Simulation summary

1. amorphous Co48Fe24B18Sc10: r2SCAN meta-GGA (remark: a learned potential made the glass) gravimetric density 7.133 g cm⁻³, average nearest-neighbor bond length 2.507 angstrom, ΔEf -0.0531 eV atom⁻¹
2. a-Si0.493N0.507:H (27 at.% H, mass density 2.754 g cm⁻³): r²SCAN+rVV10 (remark: a learned potential made the glass) elastic modulus (E) 181 GPa, average nearest-neighbor bond length 1.762 angstrom, ΔEf -0.663 eV atom⁻¹, calculated pressure 5.8 GPa
3. a-TaNbLaOx (Ta:Nb:La = 57:34:9): r²SCAN with HSE06's shift (remark: a learned potential made the glass) computed Eg (Tauc) 4.36 eV, real part of the refractive index at 633 nm 2.136
4. amorphous silicon boron aluminum oxide (B/(Si+B+Al) = 0.12, Al/(Si+B+Al) = 0.08): r²SCAN+rVV10 (remark: a learned potential made the glass) gravimetric density 2.283 g cm⁻³, elastic modulus (E) 66.4 GPa, average cation CN 3.90, average nearest-neighbor bond length 1.606 angstrom, ΔEf -2.94 eV atom⁻¹
5. a-GaGeSbS (atomic ratio Ga:Ge:Sb:S = 20:20:30:30): r²SCAN with HSE06's shift (remark: a learned potential made the glass; this method failed a lab check: Tauc gap, between like materials) computed Eg (Tauc) 0.307 eV
6. a-Al-Si-Y-O-N (cation ratio Al:Si:Y = 40:40:20, N/(N+O) = 0.5): r2SCAN meta-GGA (remark: a learned potential made the glass) static relative permittivity 10.9
7. a-La-Zr-O-N (cation ratio La:Zr = 64:36, N/(N+O) = 0.1): r2SCAN meta-GGA (remark: a learned potential made the glass) static relative permittivity 25.2
8. a-ZnSiSnOx (Zn:Si:Sn = 55:28:17): r2SCAN meta-GGA (remark: a learned potential made the glass) static relative permittivity 10.8